{"formula": "AlN(0001), with three F for every four top Al atoms, after replacing 3.0 N per nm² by 3 F each", "case": "1.00 nm² cell", "xc": "r2SCAN+rVV10", "remark": "a rebuilt layer, which a real surface needn't reach; from a provisional projection; the polar slab has an unscreened field", "mean ICOHP of the intact back bonds to F before the modification (lifted surface Al bonded to 3 F of the added atoms) [eV]": -5.15, "mean ICOHP of the intact back bonds to F after the modification (lifted surface Al bonded to 3 F of the added atoms) [eV]": -4.69}